RPBE//r2SCAN+rVV10 predicts that the reaction S(g) → S(surface) on initially bare Ru(10-10), after adsorbing 13.1 S per nm² (0.92 nm² cell) (remark: r2SCAN+rVV10 missed its lab check; a rebuilt layer, which a real surface needn't reach; r2SCAN+rVV10's magnetism here may be an artefact) has a ΔE_r averaged over coverage from 0 to this value of -4.16 eV. HSE06//r2SCAN+rVV10 gives the reaction N(surface) + 3 HF(g) → 3 F(surface) + NH3(g) on F-substituted GaN(0001) (2.9 N per nm² → 3 F each, F/Ga_top = 3/4) (1.05 nm² surface cell) (remark: not checked against measurements; a rebuilt layer, which a real surface needn't reach; the polar slab has an unscreened field) a ΔE_r averaged over coverage from 0 to this value of -2.37 eV and a mean ΔE_rxn from 1.9 nm⁻² up to this coverage of -2.87 eV. RPBE//r2SCAN+rVV10 predicts that the reaction HCl(g) → HCl(surface, split or whole) on HCl-covered rutile GeO2(110) (5.6 HCl/nm², initially bare) (1.07 nm² surface cell) (remark: not checked against measurements; sensitive to the slab's thickness) has a ΔE_r averaged over coverage from 0 to this value of -0.38 eV and a mean ΔE_rxn from 3.7 nm⁻² up to this coverage of 0.23 eV. r2SCAN+rVV10 gives the reaction N(surface) + 3 HF(g) → 3 F(surface) + NH3(g) on F-substituted AlN(0001) (2.0 N per nm² → 3 F each, F/Al_top = 3/4) (1.00 nm² surface cell) (remark: not checked against measurements; a rebuilt layer, which a real surface needn't reach; the polar slab has an unscreened field) a ΔE_r averaged over coverage from 0 to this value of -4.71 eV and a mean ΔE_rxn from 1.0 nm⁻² up to this coverage of -4.84 eV. rev-vdW-DF2//r2SCAN+rVV10 predicts that the reaction S(g) → S(surface) on clean Cu(100) surface after uptake of 7.9 S atoms/nm² (1.01 nm² surface cell) (remark: r2SCAN+rVV10 missed its lab check) has a ΔE_r averaged over coverage from 0 to this value of -4.45 eV. HSE06//r2SCAN+rVV10 predicts that the reaction 1/2 Br2(g) → Br(surface) on initially bare Si(111), with adatoms and rest atoms (2×2), after adsorbing 7.8 Br per nm² (1.53 nm² cell) (remark: r2SCAN+rVV10 missed its lab check on metals; a rebuilt layer, which a real surface needn't reach) has a ΔE_r averaged over coverage from 0 to this value of -2.13 eV and a mean ΔE_rxn from 5.2 nm⁻² up to this coverage of -1.95 eV. r2SCAN+rVV10 predicts that the reaction H(g) → H(surface) on 1.6 H atoms nm⁻² on initially bare Si0.5Ge0.5(100) with p(2×2) buckled dimers (1.23 nm² surface cell) (remark: this method missed its lab check on metals; one random arrangement of the alloy) has a ΔE_r averaged over coverage from 0 to this value of -3.13 eV. r2SCAN+rVV10 gives the reaction HCl(g) → Cl(surface) + 1/2 H2(g) on diamond (100) surface, initially bare with (2×1) symmetric dimers, with 15.8 × 10¹⁴ Cl atoms/cm² adsorbed (1.01 nm² surface cell) (remark: this method missed its lab check on metals; a rebuilt layer, which a real surface needn't reach; r2SCAN+rVV10's magnetism here may be an artefact) a ΔE_r averaged over coverage from 0 to this value of -0.11 eV.